DFT results

G0W0 with spin-orbit coupling gives BAsO3 [R3c, #161] a theoretical bandgap of 6.84 eV.
DD-r2SCANH gives CaTiO3 (calcium titanate) [R3c, #161] a theoretical bandgap of 4.93 eV. In the lab, CaTiO3 (Pnma) shows a band gap of 3.4 eV.